KGdTe2 [R-3m], +1.6% uniaxial strain along [0001] by PET-OMat-S (machine-learned potential) (remark: without LO-TO splitting) -> highest zone-center phonon frequency 145 cm-1